First-principles data

Task: estimate the HISS result for a Rh-for-Hf substitution (Rh_Hf) in baddeleyite-type HfO2 (net spin moment: 2 μB for charge +1, 1 μB for charge 0) (remark: the spin is unsure; this method missed its lab check).
Answer: (+1/0) defect level above the top of the valence band 1.07 eV and (+1/0) defect level below the bottom of the conduction band 5.51 eV